DFT results

Q: What does r2SCAN+rVV10 shifted to the HSE06 gap give for TlGdS2 (space group R-3m)?
A: The calculated blueshift of the absorption onset from the bandgap is 0.88 eV, the photon energy at which the direct absorption coefficient reaches 10 μm⁻¹ is 3.53 eV, the linear absorption coefficient (direct transitions, 589 nm) is 0.00 per μm and the ideal solar conversion efficiency of a 0.5 micron thick PV cell without phonon-assisted absorption is 3.1 %.

Task: estimate the r2SCAN+rVV10 shifted to the HSE06 gap result for NdTbCl3 (space group C2/m) (remark: 4f levels left out).
Answer: calculated blueshift of the absorption onset from the bandgap 0.10 eV, photon energy at which the direct absorption coefficient reaches 10 μm⁻¹ 1.41 eV, linear absorption coefficient (direct transitions, 589 nm) 37 per μm and ideal solar conversion efficiency of a 0.5 micron thick PV cell without phonon-assisted absorption 29.8 %

Q: What does r2SCAN+U shifted to the HSE06 gap give for CrV2O6 (chromium vanadium oxide) (space group Pc)?
A: The calculated blueshift of the absorption onset from the bandgap is 0.04 eV, the photon energy at which the direct absorption coefficient reaches 10 μm⁻¹ is 2.22 eV, the linear absorption coefficient (direct transitions, 589 nm) is 3.8 per μm and the ideal solar conversion efficiency of a 0.5 micron thick PV cell without phonon-assisted absorption is 21.2 %.

Q: What does r2SCAN+rVV10 shifted to the HSE06 gap give for Br4 Cl2 Os1 Tl2 (space group C2/m)?
A: The calculated blueshift of the absorption onset from the bandgap is 0.07 eV, the photon energy at which the direct absorption coefficient reaches 10 μm⁻¹ is 2.34 eV, the linear absorption coefficient (direct transitions, 589 nm) is 0.84 per μm and the ideal solar conversion efficiency of a 0.5 micron thick PV cell without phonon-assisted absorption is 22.2 %.